Computed values

Within r2SCAN+rVV10, F-43m CuCl(110) with a F-43m ZnS(110) overlayer is found to have a W_sep of 0.87 J m⁻², a shortest interatomic distance across the interface of 2.18 Å and a dipole at the interface of -0.05 eV.
a Pt2Si/diamond(110) stack was studied in r2SCAN with HSE06 band edges (remark: this method failed its lab check), where its Schottky barrier Φn equals 4.07 eV and its Schottky barrier Φp equals 1.22 eV.
the a-P0.7Si0.3O2.35–Si3Ge interface was studied in r²SCAN (remark: a learned potential made the glass; this method failed its lab check), where its density ρ of the insulating film equals 1.936 g/cm³ and its electronic dielectric constant of the gate insulator equals 1.970.
R3m BaTiO3(11-20) with an I-42d CuBSe2(101) overlayer was studied in r2SCAN+rVV10, where its W_sep equals 0.95 J m⁻², its shortest interatomic distance across the interface equals 1.34 Å and its interfacial dipole energy equals 1.92 eV.
Within r2SCAN+rVV10, Pnma SrY2O4(001) with a P6_3/mmc PdTe(10-10) overlayer (remark: this method failed a lab check: work of separation) is found to have a W_sep of 0.61 J m⁻².
Within r²SCAN, a Tm/6H-SiC(000-1) stack is found to have a γ_int of 1.03 J m⁻².
P4_2/mnm SnO2(101) with a Fm-3m Pt(111) overlayer was studied in r2SCAN+rVV10 (remark: this method failed a lab check: work of separation), where its W_sep equals 2.29 J m⁻².
Within r2SCAN with hybrid band edges, the a-Nb2Sr2O7–4H-SiC interface (remark: a learned potential made the glass; this method failed a lab check: barrier for electrons) is found to have a conduction band offset of the insulator with respect to the semiconductor of -0.197 eV.
Within r2SCAN+rVV10 with HSE06 band edges, GaSe on WSeTe (remark: this method failed a lab check: barrier for holes) is found to have a valence band offset of the bottom layer with respect to the top layer of 1.631 eV.
Within r2SCAN+rVV10, single-layer PtSe2/NbN(100) is found to have an unrelaxed interfacial cleavage energy of 1.634 J m⁻², an interlayer spacing at the contact of 2.651 Å, a contact work function of 3.199 eV and a change in E_vac after adding the 2D layer of 1.503 eV.
Within r2SCAN+rVV10, Fd-3m C(100) on I4/mmm Sm2O2Te(103) is found to have a shortest interatomic distance across the interface of 1.43 Å.
1L-Mo0.25W0.75Te2/1L-WTeS was studied in r2SCAN+rVV10, where its binding energy between the layers equals 17.83 meV/Å², its d_int equals 3.607 Å and its interface dipole potential step equals -0.135 eV.